Calculated properties

formula	space group	method	avg. Bader vol. (Al) [Å³]
Al (aluminum)	P-62m, #189	r2SCAN	16.2